DFT results

Within DFT-r2SCAN, 90° Shockley partials in cubic boron arsenide (BAs) (F-43m) (Burgers vector 1/6⟨112⟩, line along ⟨110⟩, glide plane (111), core structure: glide set, with the single-period reconstruction, dipole array with cores 16 Å apart) (remark: not checked against measurements; the cell has little or no gap, so it may not be converged) is found to have a shortest B-As bond length at the As core of 2.02 Å, a maximum B–As bond length at the As core of 2.23 Å and a d_As-As (As core) of 2.86 Å.